{"compound": "Mg₂Cd₂SSe₃", "space_group": "Cm, No. 8", "method": "hybrid DFT (HSE06)", "mean separation ⟨d⟩ between cadmium and its 4 closest neighbors [angstrom]": 2.626}
{"compound": "CaCdP", "space_group": "C2/m, No. 12", "method": "hybrid DFT (HSE06)", "mean separation ⟨d⟩ between cadmium and its 4 closest neighbors [angstrom]": 2.740}
{"compound": "Ca₄Pt₄ZnCd", "space_group": "Pmmn, No. 59", "system": "2/2 SL", "method": "DFT (r2SCAN)", "mean separation ⟨d⟩ between cadmium and its 4 closest neighbors [angstrom]": 2.737}
{"compound": "Cd₃Hg₃S₄Se₂", "space_group": "P1, No. 1", "system": "1/1 SL", "method": "DFT (r2SCAN)", "mean separation ⟨d⟩ between cadmium and its 4 closest neighbors [angstrom]": 2.587}